Calculated properties

monoclinic LaTaO4 (space group P21/c), (001) surface, 7.6 Å film; DFT (PBEsol); EA 1.72 eV
Au2Zn2In (space group I4/mmm), Ge_In, substitution level 1/5; r2SCAN meta-GGA; lattice parameter a 3.721 Å; c 13.15 Å; mean dopant-site bond length (CN = 8) 2.948 Å; lattice volume change on a per-atom basis -0.908 %
SrMg2Rh2 (space group I4/mmm), Al substituting for Mg, 1 in 10; r2SCAN meta-GGA; substitution energy E_sub -1.31 eV
Zr3V3C (space group Fd-3m), N_C, substitution level 1/4; r2SCAN meta-GGA; lattice parameter a 12.19 Å; mean dopant-site bond length (CN = 6) 2.277 Å; lattice volume change on a per-atom basis -0.663 %